Calculated properties

formula & symmetry & method & theoretical band gap [eV] \\
\hline
TiVC₂ & No. 194 & hybrid DFT (HSE06) & 0.00 \\
Au₅Al & No. 123 & DFT (r2SCAN) & 0.00 \\